At the r²SCAN level, CuLaSiN (space group P4/nmm, #129) shows an electrons per atom (filled shells, La 5d) of 1.7, a band centre from the Fermi level (filled shells, La 5d) of -3.20 eV, an electrons per atom (filled shells, La 4f) of 0.2, a band centre from the Fermi level (filled shells, La 4f) of -2.31 eV, an electrons per atom (filled shells, Cu 3d) of 9.7 and a band centre from the Fermi level (filled shells, Cu 3d) of -3.84 eV.